Calculated properties

Q: What does PBE give for In2Se4Zn (Fd-3m) (remark: doubtful: it includes the strain energy of another functional's geometry)?
A: The relative energy vs. the Aem2 polymorph is 51.7 meV/atom.